Relaxed structures from a DFT study of these cases:
- a (001) superlattice of anatase TiO2 and GeO2; 5 and 1 cation planes in turn, stress-free
- rutile GeO2; stress-free

They can include metastable forms, forms that only their symmetry keeps from distorting, and reference structures, such as a clean host or a free molecule. Many lattices were held, and may come from another functional. Learned potentials proposed many of the starting structures, and made any amorphous part.

A crystal, started in the anatase structure (GeTi5O12), relaxed in PBEsol with the lattice free:
{"group": "I-4m2", "cell": {"a": 3.744, "c": 28.875}, "sites": [["Ge", "2d", 0, 0.5, 0.75], ["O", "4e", 0, 0, 0.0985], ["O", "4e", 0, 0, 0.2363], ["O", "4e", 0, 0, 0.431], ["O", "4f", 0, 0.5, 0.0146], ["O", "4f", 0, 0.5, 0.1523], ["O", "4f", 0, 0.5, 0.6846], ["Ti", "2b", 0, 0, 0.5], ["Ti", "4e", 0, 0, 0.1675], ["Ti", "4f", 0, 0.5, 0.0837]]}

A crystal, started in the anatase structure (GeTi5O12), relaxed in r2SCAN+rVV10 with the lattice free:
{"group": "I-4m2", "cell": {"a": 3.748, "c": 28.723}, "sites": [["Ge", "2b", 0, 0, 0.5], ["O", "4e", 0, 0, 0.097], ["O", "4e", 0, 0, 0.2355], ["O", "4e", 0, 0, 0.4346], ["O", "4f", 0, 0.5, 0.0129], ["O", "4f", 0, 0.5, 0.1515], ["O", "4f", 0, 0.5, 0.6807], ["Ti", "2d", 0, 0.5, 0.75], ["Ti", "4e", 0, 0, 0.1661], ["Ti", "4f", 0, 0.5, 0.082]]}

A crystal, started in the anatase structure (GeTi5O12), relaxed in LDA with the lattice free:
{"group": "I-4m2", "cell": {"a": 3.714, "c": 28.64}, "sites": [["Ge", "2d", 0, 0.5, 0.75], ["O", "4e", 0, 0, 0.0984], ["O", "4e", 0, 0, 0.2365], ["O", "4e", 0, 0, 0.4309], ["O", "4f", 0, 0.5, 0.0146], ["O", "4f", 0, 0.5, 0.1524], ["O", "4f", 0, 0.5, 0.6845], ["Ti", "2b", 0, 0, 0.5], ["Ti", "4e", 0, 0, 0.1675], ["Ti", "4f", 0, 0.5, 0.0837]]}
